Computed values

Crystal, Symmetry, Theory, Result, expt.
Cu3Rh2IrO6, C2/m, DFT-r2SCAN, mass per unit volume 7.98 g cm⁻³; cohesive energy (E_coh) 4.62 eV/atom, -
Ag3Ru2Sb(SO4)6, "C2, #5", r2SCAN+U, mass per unit volume 4.25 g cm⁻³; formation energy with respect to competing phases -20 meV atom⁻¹, -
HfZrN2, "R-3m, #166", DFT-r2SCAN, mass per unit volume 10.44 g cm⁻³; cohesive energy (E_coh) 7.33 eV/atom; DOS at the Fermi level 0.309 per eV per atom, -
Ag8Mo3O12(AsO4), P-4m2, DFT-r2SCAN, mass per unit volume 6.31 g cm⁻³; formation energy with respect to competing phases 23 meV atom⁻¹; cohesive energy (E_coh) 4.31 eV/atom; DOS at the Fermi level 0.31 per eV per atom, -
Pt2GaGeSe8, C2/m, r2SCAN+D4, mass per unit volume 6.90 g cm⁻³; formation energy with respect to competing phases 95 meV atom⁻¹; DOS at the Fermi level 0.29 per eV per atom, -
Ni2AlSi3, "P-3m1, #164", DFT-r2SCAN, mass per unit volume 4.32 g cm⁻³; formation energy with respect to competing phases 159 meV atom⁻¹; cohesive energy (E_coh) 4.80 eV/atom; DOS at the Fermi level 0.20 per eV per atom, -
VSe2, "Pnnm, #58", r2SCAN+rVV10, mass per unit volume 5.75 g cm⁻³; formation energy with respect to competing phases 39 meV atom⁻¹; cohesive energy (E_coh) 4.26 eV/atom, -
TiNb5C4, "C2/m, #12", DFT-r2SCAN, mass per unit volume 7.24 g cm⁻³; formation energy with respect to competing phases 46 meV atom⁻¹; cohesive energy (E_coh) 7.39 eV/atom; DOS at the Fermi level 0.38 per eV per atom, -
CuInUS3, Cmcm, DFT-r2SCAN, mass per unit volume 5.97 g cm⁻³; formation energy with respect to competing phases 50 meV atom⁻¹; cohesive energy (E_coh) 4.55 eV/atom, -
CuScTi2S6, "I41/amd, #141", DFT-r2SCAN, mass per unit volume 3.41 g cm⁻³; formation energy with respect to competing phases 6 meV atom⁻¹; cohesive energy (E_coh) 5.01 eV/atom; DOS at the Fermi level 0.02 per eV per atom, -
AgIrO3, "Fd-3m, #227", DFT-r2SCAN, mass per unit volume 9.07 g cm⁻³; formation energy with respect to competing phases 30 meV atom⁻¹; cohesive energy (E_coh) 4.29 eV/atom; DOS at the Fermi level 0.26 per eV per atom, -
chalcopyrite LiGaTe2, "I-42d, #122", r2SCAN+rVV10, mass per unit volume 4.67 g cm⁻³; formation energy with respect to competing phases -20 meV atom⁻¹; cohesive energy (E_coh) 3.13 eV/atom, -
BaCaSiO4, "P3, #143", DFT-r2SCAN, mass per unit volume 4.39 g cm⁻³; formation energy with respect to competing phases 24 meV atom⁻¹; cohesive energy (E_coh) 6.16 eV/atom, -
Na3ScV2O8, "Pnnm, #58", DFT-r2SCAN, mass per unit volume 3.17 g cm⁻³; formation energy with respect to competing phases 14 meV atom⁻¹; cohesive energy (E_coh) 5.53 eV/atom, -
Hf2Zr5B4N4, "R-3m, #166", DFT-r2SCAN, mass per unit volume 8.39 g cm⁻³; formation energy with respect to competing phases 55 meV atom⁻¹; cohesive energy (E_coh) 7.12 eV/atom; DOS at the Fermi level 0.36 per eV per atom, -
ScRhGe, Ima2, DFT-r2SCAN, mass per unit volume 7.47 g cm⁻³; formation energy with respect to competing phases -66 meV atom⁻¹; cohesive energy (E_coh) 5.51 eV/atom; DOS at the Fermi level 0.44 per eV per atom, -
Cr8Se13, "P3, #143", DFT-r2SCAN, mass per unit volume 5.62 g cm⁻³; formation energy with respect to competing phases 27 meV atom⁻¹; cohesive energy (E_coh) 3.66 eV/atom; DOS at the Fermi level 0.30 per eV per atom, -
Ag3Po2, "Pmma, #51", DFT-r2SCAN, mass per unit volume 9.38 g cm⁻³; formation energy with respect to competing phases 18 meV atom⁻¹; cohesive energy (E_coh) 2.58 eV/atom; DOS at the Fermi level 0.40 per eV per atom, -
α-Mg, -, DFT-r2SCAN, mass per unit volume 1.80 g cm⁻³; formation energy with respect to competing phases -2 meV atom⁻¹; cohesive energy (E_coh) 1.71 eV/atom; DOS at the Fermi level 0.36 per eV per atom, "density = 1.74 g/cm³ (hex), cohesive energy = 1.51 eV per atom (hcp, 0 K)"
MgNiIr5CdB2, "Cmmm, #65", r2SCAN+U, mass per unit volume 15.03 g cm⁻³; DOS at the Fermi level 0.29 per eV per atom, -
NiCu6Al8, "Pm-3m, #221", DFT-r2SCAN, mass per unit volume 5.46 g cm⁻³; formation energy with respect to competing phases 51 meV atom⁻¹; cohesive energy (E_coh) 4.04 eV/atom; DOS at the Fermi level 0.18 per eV per atom, -
Cu5Sb2, "R-3m, #166", DFT-r2SCAN, mass per unit volume 7.43 g cm⁻³; formation energy with respect to competing phases 71 meV atom⁻¹; cohesive energy (E_coh) 3.44 eV/atom; DOS at the Fermi level 0.43 per eV per atom, -
Pd5Be4P, Amm2, DFT-r2SCAN, mass per unit volume 8.15 g cm⁻³; formation energy with respect to competing phases 84 meV atom⁻¹; cohesive energy (E_coh) 4.39 eV/atom; DOS at the Fermi level 0.25 per eV per atom, -
Ta3W12MoN24, "P63/mcm, #193", DFT-r2SCAN, mass per unit volume 11.84 g cm⁻³; formation energy with respect to competing phases 27 meV atom⁻¹; cohesive energy (E_coh) 6.70 eV/atom; DOS at the Fermi level 0.13 per eV per atom, -